First-principles data

PBEsol on r2SCAN+rVV10 geometries predicts that a shorted capacitor of tetragonal (P4mm) BaTiO3 (001) between Pt(001) electrodes (17 cation planes thick, ending in TiO2, fcc Pt strained to fit the film, abrupt single-domain model, with Sn in place of all the outermost cations at its top interface, polarized toward the top interface) (remark: the same calculation in HSE06 missed its lab check) has an n-type SBH (polarization away from the interface) of 0.36 eV, an electron barrier height for polarization directed toward the interface of 1.34 eV, an EF − EV at the interface that the polarisation points away from of 1.48 eV and a p-type SBH (polarization into the interface) of 0.50 eV. rev-vdW-DF2 predicts that the reaction Al(EtCp)Cl* → Al(EtCp)* + Cl* on Al-terminated Ni2Al3(10-11) (remark: this method missed its lab check) has a forward activation barrier from the adsorbed reactant of 0.19 eV.